DFT results

Compound & Space group & Method & Lowest zone-center optical phonon frequency (negative if imaginary) [cm⁻¹] \\
\hline
MgPtRhIn & F$\bar{4}$3m & HSE06 & 124.4 \\